| crystal | space group | system | theory | remark | result |
|---|---|---|---|---|---|
| monoclinic HfO2 | - | Si–H complex (Si(Hf)–H(i)), μ_tot(q = 0) = 1 μB, μ_tot(q = -1) = 0 μB | HSE06 + one-dimensional multiphonon theory | one charge is never the lowest (negative U); one vibration describes it poorly; the host also self-traps holes; from an extrapolated curve; near or past the s-wave limit, so it only shows fast capture; such values missed their lab check badly, and real capture can be far faster | direct non-radiative multiphonon capture cross-section for holes at 300 K, defect initially in charge state -1 2e-13 cm²; direct non-radiative multiphonon capture cross-section for holes at 150 K, defect initially in charge state -1 3.9e-13 cm²; direct non-radiative multiphonon capture cross-section for holes at 450 K, defect initially in charge state -1 1.4e-13 cm²; direct multiphonon rate coefficient for hole capture at T = 300 K into the defect with initial charge q = -1 1.3e-06 cm³/s; Ea(σp) near 300 K, q = -1 before capture -0.02 eV |
| sapphire (Al2O3) | - | Mg replacing Al, μ_tot(q = 0) = 1 μB, μ_tot(q = -1) = 0 μB | r2SCAN + one-dimensional multiphonon theory with HSE06 coupling | depends on the cell's size; from an extrapolated curve; near or past the s-wave limit, so it only shows fast capture; such values missed their lab check badly, and real capture can be far faster | direct non-radiative multiphonon capture cross-section for holes at 300 K, defect initially in charge state -1 9.4e-15 cm² |
| diamond cubic Si | Fd-3m | Sb on Si's site next to interstitial Si, net spin 0 μB at charge +1 and 1 μB at charge 0, in a metastable form at charge +1 | r2SCAN + one-dimensional multiphonon theory with HSE06 coupling | it has rearranged away from the named sites; one charge would lose its carrier to a band; other routes probably dominate; such values missed their lab check badly, and real capture can be far faster | direct non-radiative multiphonon capture cross-section for holes at 300 K, defect initially in charge state 0 2.5e-20 cm² |